Computed values

r2SCAN+rVV10 predicts that an isolated Ta adatom on Cu(111) under 1.5% biaxial tensile strain has a nearest-neighbor Cu distance at the saddle point of the minimum-barrier hop of 2.43 angstrom, a height above the topmost atom of the clean surface at the saddle point of the lowest-barrier hop of 1.83 angstrom, a net Bader charge at the saddle point of the lowest-energy hopping path of 0.63 e and a magnitude of the adatom's Hirshfeld spin moment at the transition state of the lowest-barrier hop of 2.08 Bohr magnetons.